vdW-DF2 gives monoclinic CaTiF5 (No. 15) a largest local magnetic moment (spin contribution) of 0.906 μB.

r2SCAN+rVV10 predicts that trigonal Re2Pt2Se5Te3 (No. 156) (remark: doubtful) has a largest local magnetic moment (spin contribution) of 2.022 μB.

HSEsol predicts that cubic Cs2RbCoO6 (No. 225) has a largest local magnetic moment (spin contribution) of 1.632 μB.

r2SCAN meta-GGA gives Th3P4-type Sm3S4 a largest local magnetic moment (spin contribution) of 5.139 μB.

GGA-PBEsol gives Co2PtPd (P4/mmm) (spins alternating (100) planes) a largest local magnetic moment (spin contribution) of 1.763 μB and a density of electronic states g(E) within roughly 0.4 eV on either side of the Fermi level of 1.633 states/eV per atom.

MS-PBEl predicts that tetragonal Li5CoSeO2 (No. 123) has a largest local magnetic moment (spin contribution) of 1.835 μB.

PBE+U gives orthorhombic RbFeAlF6 (No. 74) a largest local magnetic moment (spin contribution) of 3.790 μB.

r2SCAN meta-GGA predicts that orthorhombic Pt3Au3NiSn (No. 38) has a largest local magnetic moment (spin contribution) of 0.900 μB.

r2SCAN meta-GGA gives rhombohedral Cr3GaHfSe8 (No. 160) (spin-parallel state) a largest local magnetic moment (spin contribution) of 2.891 μB.

r2SCAN+rVV10 gives Na3CrCl6 (P-31c) a largest local magnetic moment (spin contribution) of 2.719 μB.

GGA-PBEsol gives monoclinic Sc2VNiO6 (No. 14) (remark: doubtful: two programs disagree under PBEsol) a largest local magnetic moment (spin contribution) of 1.299 μB.

HSE06 hybrid DFT predicts that CrRhF6 (P-31c) (on the lattice of CuRhF6) has a largest local magnetic moment (spin contribution) of 2.858 μB.